Calculated properties

Li3Ag2F5 [Immm], -1.6% biaxial strain in the (001) plane
functional: PBEsol+D3(BJ)
electron effective mass: 0.88 electron masses

GeSi2O6 [C222], +3.6% biaxial strain in the (100) plane, other dimensions held
functional: GGA-PBEsol
electron effective mass: 0.52 electron masses

trigonal LuF₃ [P3̄c1, #165], +2.4% strain applied along the [0001] axis
functional: PBE+D3
electron effective mass: 0.49 electron masses

InBN2 [R3m]
functional: GGA-PBEsol
electron effective mass: 0.17 electron masses